With optB88-vdW//r2SCAN+rVV10, we obtain for the reaction HfCl4 → HfCl3* + Cl* at a full inhibitor layer of isopropanol (bound by iPrOH + OH* → C3H7O* + H2O; 5.0 per nm²) on amorphous HfO₂ film surface with an areal OH density of 6.7/nm² (A = 1.19 nm² per cell) (remark: not checked against measurements; includes a rearrangement of the surface; one patch of a glass that a learned potential made; other bonds change too) a reaction energy from the separated reactants to the adsorbed products of -0.76 eV. Calculations on the reaction [C2H5O]* + MoCl5 → Cl* + [C2H5O]MoCl4 at a full inhibitor layer of ethanol (bound by EtOH → C2H5O* + H*; 5.1 per nm²) on clean (001) surface of C54-TiSi₂ (A = 1.57 nm² per cell) with r2SCAN+rVV10 (remark: not checked against measurements; the slab has a lower form) yield a reaction energy from the separated reactants to the adsorbed products of -1.53 eV.